Simulation summary

r²SCAN+rVV10//rev-vdW-DF2 predicts that SiF-covered Ir(211) (surface cell area 1.09 nm²) has an average formation energy per adsorbate at a coverage of 11.0 nm⁻², relative to gas-phase HF, SiH<sub>4</sub> and H<sub>2</sub> of -3.31 eV.